First-principles data

[r2SCAN+rVV10 with HSE06 band edges] Pm-3m BaZrO3(110) on R-3 MgTiO3(10-14): ΔEv (BaZrO3 relative to MgTiO3) = 0.882 eV, ΔEc (BaZrO3 relative to MgTiO3) = 0.295 eV
[r2SCAN+rVV10 with HSE06 band edges] Cs2PtC2(10-10) grown on cubic zinc sulfide (110): ΔEv (Cs2PtC2 relative to ZnS) = 3.89 eV, ΔEc (Cs2PtC2 relative to ZnS) = 2.00 eV
[r2SCAN+rVV10 with HSE06 band edges] P4/nmm BaHfN2(001) on I41/amd BaCu2O2(001): ΔEv (BaHfN2 relative to BaCu2O2) = 0.587 eV, ΔEc (BaHfN2 relative to BaCu2O2) = 0.145 eV
[r2SCAN+rVV10 with HSE06 band edges] lithium triborate (100) grown on copper indium diselenide (101): ΔEv (LiB3O5 relative to CuInSe2) = -4.79 eV, ΔEc (LiB3O5 relative to CuInSe2) = 2.89 eV
[r2SCAN+rVV10 with HSE06 band edges] tetragonal zirconia(001) grown on Ca3VN3(100): ΔEv (ZrO2 relative to Ca3VN3) = -4.37 eV, ΔEc (ZrO2 relative to Ca3VN3) = -0.588 eV
[r2SCAN+rVV10 with HSE06 band edges] CZTSe(100) grown on tetragonal lead titanate (100): ΔEv (Cu2ZnSnSe4 relative to PbTiO3) = 0.184 eV, ΔEc (Cu2ZnSnSe4 relative to PbTiO3) = -1.91 eV
[r2SCAN+rVV10 with HSE06 band edges] titanium dioxide (100) (P42/mnm) grown on Cs2HgO2(001): ΔEv (TiO2 relative to Cs2HgO2) = -2.28 eV, ΔEc (TiO2 relative to Cs2HgO2) = -2.31 eV
[r2SCAN+rVV10 with HSE06 band edges] potassium antimonide (0001) grown on 4H silicon carbide (10-10), fit 3: ΔEv (K3Sb relative to SiC) = -0.0930 eV, ΔEc (K3Sb relative to SiC) = -2.37 eV
[r2SCAN+rVV10 with HSE06 band edges] lanthanum oxysulfide (01-11) grown on sodium chloride (100): ΔEv (La2O2S relative to NaCl) = 2.09 eV, ΔEc (La2O2S relative to NaCl) = -0.508 eV
[r2SCAN+rVV10 with HSE06 band edges] cubic zinc sulfide (100) grown on calcium manganite (010): ΔEv (ZnS relative to CaMnO3) = 1.12 eV, ΔEc (ZnS relative to CaMnO3) = 2.61 eV
[r2SCAN+rVV10 with HSE06 band edges] cesium bromide (110) grown on barium calcium tungstate (112): ΔEv (CsBr relative to Ba2CaWO6) = -0.406 eV, ΔEc (CsBr relative to Ba2CaWO6) = 0.915 eV
[r2SCAN+rVV10 with HSE06 band edges] gallium phosphide (110) grown on TiNb3O6(10-11): ΔEv (GaP relative to TiNb3O6) = 0.194 eV, ΔEc (GaP relative to TiNb3O6) = 1.06 eV
[r2SCAN+rVV10 with HSE06 band edges] R-3m KYS2(10-14) on F-43m SiC(110): ΔEv (KYS2 relative to SiC) = -0.799 eV, ΔEc (KYS2 relative to SiC) = 0.229 eV
[r2SCAN+rVV10 with HSE06 band edges] strontium metaniobate (011) grown on barium zinc oxysulfide (010): ΔEv (SrNb2O6 relative to BaZnOS) = -1.14 eV, ΔEc (SrNb2O6 relative to BaZnOS) = -0.00931 eV
[r2SCAN+rVV10 with HSE06 band edges] silicon carbide (110) (F-43m) grown on cubic gallium nitride (110): ΔEv (SiC relative to GaN) = 0.634 eV, ΔEc (SiC relative to GaN) = -0.147 eV [expt.: the interface of GaN with SiC: valence band offset = 0.48 eV (in size, (0001) face, type II, capacitance-voltage); the interface of SiC with GaN: conduction band offset = 0.62 eV (in size, on 6H-SiC, type-II)]
[r2SCAN+rVV10 with HSE06 band edges] Na3OCl(110) grown on copper indium sulfide (110): ΔEv (Na3OCl relative to CuInS2) = -0.788 eV, ΔEc (Na3OCl relative to CuInS2) = 1.68 eV